First-principles data

Si(100)-(2×1), with one Cl on each dimer atom, one impact of a neutral 50 eV Ar atom, incident at 30° from the normal, on a line that passes 1.19 Å from Cl 1.9 Å above the top and 1.03 Å from Si 1.2 Å below the top, slab at 0 K by r2SCAN molecular dynamics (remark: not checked against measurements; one trajectory, not a mean) → number of original slab bonds still broken between the remaining atoms after relaxation 7, new-bond count of the slab between retained atoms, after relaxing 7